formula & symmetry & theory & remark & formation energy referenced to the P$\bar{3}$m1 phases of Ba$_{3}$HfZr$_{2}$O$_{9}$ and Ba$_{3}$HfTi$_{2}$O$_{9}$ [meV per atom] \\
\hline
Ba$_{3}$HfZrTiO$_{9}$ & P3m1 & HSE06 hybrid DFT & doubtful: it includes the strain energy of another functional's geometry & -0.017 \\